Computed values

## adsorbate-free amorphous InGaZnO4, gain peak (mostly the umbrella of CH3 bonded to Ga) in the infrared difference spectrum (after less before, reacting groups only, field normal to the surface, 20 cm-1 line width) of the step AlMe2* → AlMe* + Me* (earlier: AlMe3 monomer dissociates at its bond to Me), 1.2 nm² per periodic cell
r²SCAN+rVV10 results
remark: not checked against measurements; one small patch, and a learned potential made the glass; the product may have lower forms
IR intensity gained per cell (single-line equivalent at equal height): 5.0 km/mol

## In-Ga-Zn oxide (amorphous, 2:1:2 metal atomic ratio), O atom (neighbours Zn at 1.95 Å (which has 4 O), Ga at 2.15 Å (5 O), In at 2.18 Å (6 O), In at 2.24 Å (6 O); 3.5 Å from the defect) at an O vacancy (charge 0; the missing O was bonded to 2 Ga and 1 Zn; nearest metals Ga at 1.3 Å, Zn at 1.9 Å, Ga at 2.7 Å, Zn at 2.8 Å and In at 3.4 Å), 1 eV smearing, energy calibration from the experimental ZnO peak position
LAK with a full core hole on r²SCAN geometries results
remark: such values missed their lab check; a learned potential made the glass; includes a lasting rearrangement of the glass
oxygen K-edge XAS onset (0.25 Mb cross-section threshold): 531.73 eV
intensity-weighted mean energy of the O K-edge absorption (528–548 eV): 538.17 eV
photon energy of the 1st of 3 absorption maxima at the oxygen K edge: 533.5 eV
position of the 2nd of 3 oxygen K-edge absorption peaks: 538.1 eV
position of the 3rd of 3 oxygen K-edge X-ray absorption peaks: 541.0 eV

## amorphous In-Zn oxide (In:Zn = 1:5), O atom (bonded to 4 Zn; 3.37 Å from the defect) at an O vacancy (charge 0; the missing O was bonded to 1 In and 3 Zn; nearest metals Zn at 1.7 Å, Zn at 1.7 Å, Zn at 1.7 Å, In at 2.5 Å and In at 3.4 Å)
LAK on r²SCAN geometries results
remark: such values missed their lab check; a learned potential made the glass
¹⁷O quadrupole coupling C_Q (eQV_zz/h): 1.70 MHz

## decomposition of surface-bound HCOOH to surface-bound COOH and H on Ru(0001) with 4.9 coadsorbed C2H5 per nm², slab cell with a surface area of 1.02 nm²
harmonic transition-state theory on optB88-vdW//rev-vdW-DF2 results
remark: the same calculation in rev-vdW-DF2 missed its lab check on clean surfaces' barriers; the layer has a lower arrangement that the search missed; the search may have missed a lower arrangement of the layer; the barrier may be far too high, as the top wasn't joined to the reactant; any barrier to entering the layer is left out; no saddle, as the path falls straight to the products
log10(sr) at 300 °C, with sr the reactive sticking coefficient without blocking by the layer: -0.5